1. CaPd₂NiGa₄(101̄0) surface (R3̄m, No. 166), 6.0 Å film: N12 (remark: doubtful: it includes the strain energy of another functional's geometry) surface energy 1.25 J/m²
2. PdAl(110) surface (P2₁3, No. 198), 13.7 Å film: optB88-vdW (remark: doubtful: it includes the strain energy of another functional's geometry) surface energy 1.76 J/m²